When the gas-phase dissociative ionization e⁻ + FeF2(CO)3 → FeF(CO)3⁺ + F + 2 e⁻ is calculated with PBE0-D3(BJ)//ωB97X-D3(BJ) (remark: not checked against measurements), the thermochemical threshold energy at 0 K is 11.41 eV.
When the gas-phase ion-pair formation e⁻ + BCl3(NCMe) → BCl3⁻ + MeCN⁺ + e⁻ (NCMe: acetonitrile) is calculated with r2SCAN-D4//ωB97X-D3(BJ) (remark: not checked against measurements), the thermochemical threshold energy at 0 K is 11.37 eV.
We ran PBE0-D3(BJ)//ωB97X-D3(BJ) on electron-attachment-induced dissociation of gaseous MgBr into Br⁻ and a neutral magnesium atom (remark: not checked against measurements) and found that its thermochemical threshold energy at 0 K is -0.53 eV.
We ran B2GP-PLYP-D3(BJ)//ωB97X-D3(BJ) on the gas-phase dissociative ionization e⁻ + B(NCO)3 → B(NCO)2⁺ + NCO + 2 e⁻ (remark: not checked against measurements) and found that its thermochemical threshold energy at 0 K is 12.29 eV.
When the electron-induced loss of a singly charged hydrogen cation from gas-phase SiH2(OH) leaving neutral SiH(OH) and 2 free electrons is calculated with PBE0-D3(BJ)//ωB97X-D3(BJ) (remark: not checked against measurements), the thermochemical threshold energy at 0 K is 16.08 eV.
When the gas-phase dissociative ionization e⁻ + HfF3(NH2) → HfF2(NH2)⁺ + F + 2 e⁻ is calculated with ωB97M-V//ωB97X-D3(BJ) (remark: not checked against measurements), the thermochemical threshold energy at 0 K is 14.07 eV.
When gas-phase SiH2⁺ production via e⁻ + SiH2(CO) → SiH2⁺ + CO + 2e⁻ is calculated with ωB97M-V//ωB97X-D3(BJ) (remark: not checked against measurements), the thermochemical threshold energy at 0 K is 9.99 eV.
We ran CCSD(T)//ωB97X-D3(BJ) on the gas-phase dissociative ionization e⁻ + HNEtMe → NHEt + CH3⁺ + 2 e⁻ (parent molecule: ethylmethylamine) and found that its thermochemical threshold energy at 0 K is 13.22 eV.
When the gas-phase electron–RuO2Br collision process yielding the RuOBr⁺ fragment ion, a neutral O atom and 2 free electrons is calculated with PBE0-D3(BJ)//ωB97X-D3(BJ) (remark: not checked against measurements; a ground state's spin is unsure), the thermochemical threshold energy at 0 K is 13.87 eV.
When the gas-phase dissociative ionization e⁻ + SnMe(OH)3 → SnMe(OH)2 + OH⁺ + 2 e⁻ is calculated with ωB97M-V//ωB97X-D3(BJ) (remark: not checked against measurements), the thermochemical threshold energy at 0 K is 16.89 eV.
We ran r2SCAN-D4//ωB97X-D3(BJ) on the gas-phase ion-pair formation e⁻ + AsH2(tBu) → AsH(tBu)⁺ (rearranged) + H⁻ + e⁻ (remark: not checked against measurements) and found that its thermochemical threshold energy at 0 K is 10.06 eV.
We ran PBE0-D3(BJ)//ωB97X-D3(BJ) on the gas-phase ion-pair formation e⁻ + Si(NH2)(NMe2)3 → Si(NH2)(NMe2)2⁺ + NMe2⁻ + e⁻ (remark: not checked against measurements) and found that its thermochemical threshold energy at 0 K is 8.69 eV.
When the capture of a free electron by vapor-phase NbCl5(CO) with dissociation to NbCl5⁻ + CO is calculated with ωB97M-V//ωB97X-D3(BJ) (remark: not checked against measurements; far from the other functionals), the thermochemical threshold energy at 0 K is -3.12 eV.
We ran CCSD(T)//ωB97X-D3(BJ) on OH⁻ formation from gaseous InF(OH) by electron-induced ion-pair dissociation, leaving InF⁺ (remark: not checked against measurements) and found that its thermochemical threshold energy at 0 K is 9.76 eV.
We ran B2GP-PLYP-D3(BJ)//ωB97X-D3(BJ) on the gas-phase ion-pair formation e⁻ + NEtMe → NEt⁺ (rearranged) + CH3⁻ + e⁻ (parent molecule: ethylmethylaminyl radical) (remark: not checked against measurements) and found that its thermochemical threshold energy at 0 K is 9.99 eV.
We ran CCSD(T)//ωB97X-D3(BJ) on SH⁻ formation from gaseous Nb(SH)4 by electron-induced ion-pair dissociation, leaving Nb(SH)3⁺ (remark: not checked against measurements) and found that its thermochemical threshold energy at 0 K is 8.60 eV.
We ran r2SCAN-D4//ωB97X-D3(BJ) on the electron-induced loss of a singly charged chlorine cation from gas-phase WCl5(C2H4) leaving neutral WCl4(C2H4) and 2 free electrons (remark: not checked against measurements; a ground state's spin is unsure) and found that its thermochemical threshold energy at 0 K is 15.59 eV.
We ran r2SCAN-D4//ωB97X-D3(BJ) on F⁻ formation from gaseous HfHF2 by electron-induced ion-pair dissociation, leaving HfHF⁺ (remark: not checked against measurements) and found that its thermochemical threshold energy at 0 K is 11.00 eV.
We ran ωB97M-V//ωB97X-D3(BJ) on the gas-phase dissociative ionization e⁻ + SiCl2(SMe2) → SiCl2 + Me2S⁺ + 2 e⁻ (remark: not checked against measurements) and found that its thermochemical threshold energy at 0 K is 9.28 eV.
When H⁻ formation from gaseous RuH(PF3)4 by electron-induced ion-pair dissociation, leaving Ru(PF3)4⁺ is calculated with ωB97M-V//ωB97X-D3(BJ) (remark: not checked against measurements), the thermochemical threshold energy at 0 K is 9.42 eV.
When the dissociation of an isolated InCl3(AsH3) molecule into InCl2(AsH3) and Cl⁻ upon capture of a free electron is calculated with PBE0-D3(BJ)//ωB97X-D3(BJ) (remark: not checked against measurements), the thermochemical threshold energy at 0 K is 0.30 eV.
When the dissociation of an isolated TaFCl molecule into TaF and Cl⁻ upon capture of a free electron is calculated with r2SCAN-D4//ωB97X-D3(BJ) (remark: not checked against measurements; a ground state's spin is unsure), the thermochemical threshold energy at 0 K is 1.83 eV.
We ran r2SCAN-D4//ωB97X-D3(BJ) on the gas-phase ion-pair formation e⁻ + AlHEt → AlH⁻ + C2H5⁺ + e⁻ (remark: not checked against measurements) and found that its thermochemical threshold energy at 0 K is 9.69 eV.
We ran B2GP-PLYP-D3(BJ)//ωB97X-D3(BJ) on the gas-phase dissociative electron attachment e⁻ + pyrrolidine → C4H8N (SMILES [CH]1CCCN1) + H⁻ (remark: not checked against measurements) and found that its thermochemical threshold energy at 0 K is 3.21 eV.
When the gas-phase dissociative ionization e⁻ + ZnH(iPr) → Zn(iPr)⁺ + H + 2 e⁻ is calculated with PBE0-D3(BJ)//ωB97X-D3(BJ) (remark: not checked against measurements), the thermochemical threshold energy at 0 K is 9.83 eV.
We ran r2SCAN-D4//ωB97X-D3(BJ) on the gas-phase dissociative ionization e⁻ + BH3(py) → BH2(py)⁺ + H + 2 e⁻ (py: pyridine) (remark: not checked against measurements) and found that its thermochemical threshold energy at 0 K is 9.08 eV.
We ran r2SCAN-D4//ωB97X-D3(BJ) on the gas-phase ion-pair formation e⁻ + Nb(O)Me2 → Nb(O)Me⁺ + CH3⁻ + e⁻ (remark: not checked against measurements) and found that its thermochemical threshold energy at 0 K is 10.35 eV.
When dissociative electron attachment to gas-phase LaCl3(AsH3) yielding LaCl2(AsH3)⁻ + Cl is calculated with ωB97M-V//ωB97X-D3(BJ) (remark: not checked against measurements; a ground state's spin is unsure), the thermochemical threshold energy at 0 K is 4.62 eV.
When the gas-phase dissociative ionization e⁻ + TeEtF → TeEt + F⁺ + 2 e⁻ is calculated with r2SCAN-D4//ωB97X-D3(BJ) (remark: not checked against measurements), the thermochemical threshold energy at 0 K is 21.08 eV.
We ran r2SCAN-D4//ωB97X-D3(BJ) on the gas-phase dissociative ionization e⁻ + InMe(OMe)2 → In(OMe)2 + CH3⁺ + 2 e⁻ (remark: not checked against measurements) and found that its thermochemical threshold energy at 0 K is 12.40 eV.
When the gas-phase dissociative electron attachment e⁻ + BF2(NH2) → BF(NH2)⁻ + F is calculated with B2GP-PLYP-D3(BJ)//ωB97X-D3(BJ) (remark: not checked against measurements), the thermochemical threshold energy at 0 K is 6.92 eV.
When the gas-phase dissociative ionization e⁻ + Zr(vinyl)Cl3 → Zr(vinyl)Cl2 + Cl⁺ + 2 e⁻ is calculated with CCSD(T)//ωB97X-D3(BJ) (remark: not checked against measurements), the thermochemical threshold energy at 0 K is 17.80 eV.